r2SCAN+rVV10 run on CrFe2Al (P4/mmm, #123) finished: density of states within about 0.4 eV of the Fermi energy = 0.701 states/eV per atom, spin polarization around the Fermi energy = 77.81 %, largest local magnetic moment (spin contribution) = 1.400 Bohr magnetons
GGA-PBEsol run on ordered Sn0.25Si0.75 (P3m1, #156), arsenic replacing tin (As_{Sn}) (site 2 of 2), 1 in 8 finished: density of states within about 0.4 eV of the Fermi energy = 0.167 states/eV per atom
HSE run on RhCo (110) (P4mm, #99), 5.5 Å film (remark: doubtful: the k-mesh, or the interpolation on it, may be too coarse) finished: WF = 4.4 eV
r²SCAN run on YCu3Ga2 (Cmmm), Zn substituting for Cu (8-fold site), 1 in 18 finished: ΔE_sub = -0.1 eV
r²SCAN run on ordered Sc0.6Ga0.2Al0.2N (010) (Imm2, #44), 8.8 Å film finished: electron affinity χ = 2.9 eV
LDA run on Y10In3Sn3 (P-62m, #189), lead replacing tin (Pb_{Sn}), 1 in 6 finished: density of states within about 0.4 eV of the Fermi energy = 0.927 states/eV per atom
HSEsol run on tetragonal CsAgCl2 (100), 7.4 Å film finished: calculated minimum direct band gap = 4.047 eV
mBEEF run on InAl5P3Sb3 (P3m1, #156), lead replacing indium (Pb_{In}), 1 in 4 finished: calculated E_gap (HOMO-LUMO) = 0.000 eV
PET-OMat-S (machine-learned potential) run on Rb2SiS3 (C2/m, #12), strontium replacing rubidium (Sr_{Rb}) (5-fold site), 1 in 12 finished: ΔE_sub = -0.7 eV
GGA-PBEsol run on NdPt2 (Fd-3m, #227), yttrium replacing neodymium (Y_{Nd}), 1 in 8 finished: lattice constant a = 7.649 Å, average distance from the dopant site to its 16 nearest neighbors = 3.200 Å, relative variation of the volume per atom = -0.349 %
r2SCAN+D3(BJ)-ATM run on CaScS2 (R-3m), neutral N interstitial, 28-atom cell, from the pure elements finished: ΔEf = 0.9 eV
HSE run on Y2SiSe (11-20) (R-3m, #166), 6.1 Å film finished: calculated bandgap = 0.0 eV
r²SCAN run on NbCu2Zn3 (110) (P4/mmm, #123), 8.0 Å film finished: nearest-neighbor distance averaged over all atoms = 2.530 Å, extent of the slab's atomic coordinates along the surface normal = 6.146 Å, minimum nearest-neighbour distance = 2.466 Å
HSE run on SrRh2SiGe (Cmme), Al substituting for Si, 1 in 6 finished: ΔE_sub = 0.1 eV
r²SCAN run on CuSn2 (Fm-3m, #225), gallium replacing tin (Ga_{Sn}), 1 in 16 (remark: doubtful) finished: density of states within about 0.4 eV of the Fermi energy = 0.438 states/eV per atom
LDA run on SrAuBiSe3 (110) (P2_1/m, #11), 10.8 Å film finished: calculated minimum direct band gap = 0.758 eV
HISS run on Nb2W2Mo (Fmm2, #42) finished: calculated bandgap = 0.0 eV
HSE12 run on Y2CoSi2 (010) (C2/m, #12), 4.1 Å film (remark: doubtful: it includes the strain energy of another functional's geometry) finished: γ_surf = 1.6 J/m^2
HSE12s run on Cu4In5Sn3 (I-42m) finished: calculated bandgap = 0.0 eV
HSE06+D3 run on In4AlGaTe2Se4 (Cm) finished: volume = 31 A^3/atom
r²SCAN run on LaAsO4 (I4_1/a, #88), germanium replacing arsenic (Ge_{As}), 1 in 4 finished: lattice constant a = 5.204 Å, cell length c = 11.89 Å, average distance from the dopant site to its 4 nearest neighbors = 1.763 Å, relative variation of the volume per atom = 0.642 %
HSE run on V3Mo2Cr4 (P-3m1), (10-10) surface, 3.6 Å film finished: calculated bandgap = 0.0 eV
optB88-vdW run on epsilon-Au3In finished: density of states within about 0.2 eV of the Fermi energy = 0.312 states/eV per atom
PBEsol+SOC run on PH4I (P4/nmm, #129), antimony replacing phosphorus (Sb_{P}), 1 in 8 finished: calculated largest eigenvalue gap in the neighborhood of the Fermi level = 3.312 eV, calculated E_gap (HOMO-LUMO) = 3.312 eV
HSE run on Hf2ZrN2 (11-20) (R3m, #160), 9.6 Å film finished: density of states within about 0.2 eV of the Fermi energy = 0.398 states/eV per atom
r²SCAN run on CsRhSe2 (11-20) (R3m, #160), 7.8 Å film finished: γ_surf = 0.5 J/m^2
vdW-DF3-opt1 run on Zr2PtGe (100) (P2_1/m, #11), 10.2 Å film finished: WF = 4.0 eV
r²SCAN run on SnSe5 (C2/m), sheet, 1 layer (remark: doubtful: it includes the strain energy of another functional's geometry) finished: heat of formation = -0.1 eV atom⁻¹
TM run on PdP3 (Im-3), As substituting for P, 1 in 24 (remark: doubtful: it includes the strain energy of another functional's geometry) finished: ΔE_sub = 0.2 eV
HSE run on Ba4SrCa3Te8 (R-3m) finished: calculated bandgap = 2.2 eV
rVV10 run on FeCl4 (Cmmm, #65), neutral iron self-interstitial (Fe_{i}), 30-atom cell, Cl-rich (remark: doubtful) finished: ΔEf = 2.5 eV
LDA run on WCr2, thin film exposing the (001) face, about 13 Å thick, with V for the outermost Cr finished: density of states within about 0.2 eV of the Fermi energy = 1.053 states/eV per atom, spin polarization around the Fermi energy = 5.25 %, largest local magnetic moment (spin contribution) = 1.009 Bohr magnetons